{"compound": "RbUBr₆", "space_group": "R-3", "method": "r2SCAN+rVV10", "magnetic moment [Bohr magnetons per atom]": 0.00}
{"compound": "Zn₂AuAlS₄", "space_group": "I-42m", "method": "r2SCAN", "magnetic moment [Bohr magnetons per atom]": 0.00}
{"compound": "Sc₅N₄", "space_group": "R-3m", "method": "r2SCAN+rVV10", "magnetic moment [Bohr magnetons per atom]": 0.00}
{"compound": "ThGeO4", "space_group": "I41/amd", "method": "HSE06", "magnetic moment [Bohr magnetons per atom]": 0.00}
{"compound": "Ba₂CaUO₆", "space_group": "P2₁/c", "method": "r2SCAN", "magnetic moment [Bohr magnetons per atom]": 0.00}
{"compound": "Ba₂Sn₃O₈", "space_group": "C2/m", "method": "HSE06", "magnetic moment [Bohr magnetons per atom]": 0.00}
{"compound": "LaAs₅", "space_group": "P2₁/m", "method": "r2SCAN", "magnetic moment [Bohr magnetons per atom]": 0.00}
{"compound": "LiSi2N3", "space_group": "Cmc21", "method": "r2SCAN", "magnetic moment [Bohr magnetons per atom]": 0.00}
{"compound": "Cd(C₄H₃O₂N₂)Cl·H₂O", "space_group": "P2₁/c", "method": "r2SCAN+rVV10", "magnetic moment [Bohr magnetons per atom]": 0.00}
{"compound": "TbPd5Sb", "space_group": "P4/mmm", "method": "r2SCAN", "remark": "4f moments left out", "magnetic moment [Bohr magnetons per atom]": 0.00}
{"compound": "chalcopyrite BeSnAs₂", "method": "HSE06+D3", "magnetic moment [Bohr magnetons per atom]": 0.00}
{"compound": "Cu₁₅Mg₈Ge₈TaTe₃₂", "space_group": "I-4", "method": "r2SCAN+rVV10", "remark": "the magnetic order is undecided", "magnetic moment [Bohr magnetons per atom]": 0.00}
{"compound": "Ti2Co21B6", "space_group": "Fm-3m", "method": "r2SCAN", "magnetic moment [Bohr magnetons per atom]": 0.88}
{"compound": "Li₂ZnSnS₄", "space_group": "I-4", "method": "r2SCAN", "magnetic moment [Bohr magnetons per atom]": 0.00}
{"compound": "Cu₆Ge", "space_group": "R-3", "method": "r2SCAN", "magnetic moment [Bohr magnetons per atom]": 0.00}
{"compound": "SrO₂", "space_group": "Immm", "method": "HSE06", "magnetic moment [Bohr magnetons per atom]": 0.00}
{"compound": "C14 YRu₂", "method": "PBEsol", "magnetic moment [Bohr magnetons per atom]": 0.00}
{"compound": "Cd₄Te₃Se", "space_group": "P-43m", "method": "HSE06+D3", "magnetic moment [Bohr magnetons per atom]": 0.00}
{"compound": "double perovskite Ba₂MgUO₆", "method": "r2SCAN", "magnetic moment [Bohr magnetons per atom]": 0.00}
{"compound": "Y₄TeS₂", "space_group": "R-3m", "method": "r2SCAN", "remark": "the magnetic order is undecided", "magnetic moment [Bohr magnetons per atom]": 0.03}
{"compound": "Tl₂NbOF₅", "space_group": "I4mm", "method": "HSE06+D3", "magnetic moment [Bohr magnetons per atom]": 0.00}
{"compound": "MgIn₂SnN₄", "space_group": "I-42m", "method": "r2SCAN", "magnetic moment [Bohr magnetons per atom]": 0.00}
{"compound": "BaGeTeO₆", "space_group": "P-6c2", "method": "HSE06", "magnetic moment [Bohr magnetons per atom]": 0.00}
{"compound": "Sc₈Ti₉TaB₃₆", "space_group": "R-3m", "method": "r2SCAN", "magnetic moment [Bohr magnetons per atom]": 0.00}
{"compound": "Ba3Sc2O6", "space_group": "I4/mmm", "method": "optB86b-vdW", "magnetic moment [Bohr magnetons per atom]": 0.00}
{"compound": "Pd₅Se₄", "space_group": "P2₁/c", "method": "r2SCAN", "magnetic moment [Bohr magnetons per atom]": 0.00}
{"compound": "Mo₂₄Si₇P", "space_group": "Im-3", "method": "r2SCAN", "magnetic moment [Bohr magnetons per atom]": 0.00}
{"compound": "Y₂Ni₂Cu₁₅", "space_group": "C2/m", "method": "r2SCAN", "magnetic moment [Bohr magnetons per atom]": 0.00}
{"compound": "V36Rh17SiC18", "space_group": "P-6m2", "method": "r2SCAN", "magnetic moment [Bohr magnetons per atom]": 0.00}
{"compound": "YPt₂Si₂", "space_group": "P4/nmm", "method": "r2SCAN+rVV10", "magnetic moment [Bohr magnetons per atom]": 0.00}
{"compound": "ThRh₂In₂", "space_group": "P4/nmm", "method": "r2SCAN", "magnetic moment [Bohr magnetons per atom]": 0.00}
{"compound": "HfB₁₂", "space_group": "Fm-3m", "method": "r2SCAN", "magnetic moment [Bohr magnetons per atom]": 0.00}